{"compound": "La5RhSn2", "space_group": "Pbam", "method": "r²SCAN", "computed Eg^SOC [eV]": 0.00}
{"compound": "Ca6Pt5", "space_group": "Immm", "method": "r²SCAN", "computed Eg^SOC [eV]": 0.00}
{"compound": "ThPo2Cl2", "space_group": "C2/m", "method": "HSE", "computed Eg^SOC [eV]": 0.00}
{"compound": "La3PtTe2", "space_group": "I4/mmm", "method": "r2SCAN+rVV10", "computed Eg^SOC [eV]": 0.00}
{"compound": "Pd12AuB4", "space_group": "Im-3", "method": "r²SCAN", "computed Eg^SOC [eV]": 0.00}
{"compound": "La3InTe2", "space_group": "Immm", "method": "HSE", "computed Eg^SOC [eV]": 0.00}
{"compound": "LaY4Sb5", "space_group": "Immm", "method": "r2SCAN+rVV10", "computed Eg^SOC [eV]": 0.00}
{"compound": "Hf6GaSb2", "space_group": "P-62m", "method": "r²SCAN", "computed Eg^SOC [eV]": 0.00}
{"compound": "In2SnBi", "space_group": "P4/mmm", "method": "r2SCAN+rVV10", "computed Eg^SOC [eV]": 0.00}
{"compound": "Hf2Ti4Au3C3", "space_group": "C2/c", "method": "r²SCAN", "computed Eg^SOC [eV]": 0.00}
{"compound": "AuInTe2", "space_group": "P3m1", "method": "r2SCAN+rVV10", "computed Eg^SOC [eV]": 0.00}
{"compound": "Ni12Sn3Ge", "space_group": "P4/mmm", "method": "r²SCAN", "computed Eg^SOC [eV]": 0.00}
{"compound": "Sc2Au2Ga", "space_group": "P4/mbm", "method": "r²SCAN", "computed Eg^SOC [eV]": 0.00}
{"compound": "Rb2U2TiSe6", "space_group": "C2/m", "method": "r2SCAN+rVV10", "computed Eg^SOC [eV]": 0.00}
{"compound": "LaMgOsO6", "space_group": "P312", "method": "r²SCAN", "computed Eg^SOC [eV]": 0.00}
{"compound": "ordered Ba0.5Sr0.5AuSb", "space_group": "P-3m1", "method": "HSE", "computed Eg^SOC [eV]": 0.00}
{"compound": "La3AsTe2", "space_group": "C2/m", "method": "HSE", "computed Eg^SOC [eV]": 0.00}
{"compound": "Hf5NbSi4", "space_group": "P4/m", "method": "r²SCAN", "computed Eg^SOC [eV]": 0.00}
{"compound": "telluronevskite (Bi3TeSe2)", "method": "HSE", "computed Eg^SOC [eV]": 0.07}
{"compound": "WN", "space_group": "Pnma", "method": "r²SCAN", "computed Eg^SOC [eV]": 0.00}
{"compound": "Na4Y3NpSe8", "space_group": "R-3m", "method": "r2SCAN+rVV10", "computed Eg^SOC [eV]": 0.92}
{"compound": "NbAuZnGa", "space_group": "Pmmm", "method": "r²SCAN", "computed Eg^SOC [eV]": 0.00}
{"compound": "Sc5Pd2Pt5", "space_group": "C2/m", "method": "r²SCAN", "computed Eg^SOC [eV]": 0.00}
{"compound": "Ba2AgAl3Sn4", "space_group": "P-4m2", "method": "r²SCAN", "computed Eg^SOC [eV]": 0.00}
{"compound": "Ta7V6", "space_group": "R-3m", "method": "r²SCAN", "computed Eg^SOC [eV]": 0.00}
{"compound": "Pt2RhIn", "space_group": "I4/mmm", "method": "r²SCAN", "computed Eg^SOC [eV]": 0.00}
{"compound": "CaSnS2F", "space_group": "P4/nmm", "method": "r2SCAN+rVV10", "computed Eg^SOC [eV]": 0.00}
{"compound": "Pt9Zn2Sn", "space_group": "P4/mmm", "method": "r²SCAN", "computed Eg^SOC [eV]": 0.00}
{"compound": "IrZn2", "space_group": "I4/mmm", "method": "r²SCAN", "computed Eg^SOC [eV]": 0.00, "lab value": "IrZn2 (phase not stated): band gap = 0 eV (a metal, no gap)"}
{"compound": "Zn4InSn", "space_group": "F-43m", "method": "r²SCAN", "computed Eg^SOC [eV]": 0.00}
{"compound": "Co2AuAl3", "space_group": "P4/mmm", "method": "r²SCAN", "computed Eg^SOC [eV]": 0.00}
{"compound": "La3Ir2Sn7", "space_group": "Cmmm", "method": "r²SCAN", "computed Eg^SOC [eV]": 0.00}